First-principles data

alpha′-CoFe, under biaxial strain of +2.4% in the (110) plane, other dimensions fixed; DFT-PBEsol; lowest q = 0 optical phonon frequency ν$_{opt}$ (minus sign if imaginary) 224.5 cm-1
Nb$_{3}$W in Fm$\bar{3}$m, #225; PET-MAD-S 1.6 (machine-learned potential); lowest q = 0 optical phonon frequency ν$_{opt}$ (minus sign if imaginary) 125.1 cm-1